{"compound": "α-cristobalite SiO2(101) with 4.9 single silanols per nm²", "system": "band of the rock of CH2 bonded to C and N (mixed with the rock of CH3 bonded to C; the lower in wavenumber of 2 such; 2 modes per cell) at the reacting site after the step O-SiMe3* + SiH2(NEt2)2 → O-SiH2(NEt2)* + SiMe3(NEt2) (earlier: SiMe3(NMe2) binds at O-H and loses NMe2 as HNMe2), 1.6 nm² cell", "method": "DFT (PBEsol)", "remark": "such values missed their lab check in r2SCAN+rVV10; the product may have lower forms", "intensity-weighted harmonic frequency ΣI_iω_i/ΣI_i [cm^-1]": 762}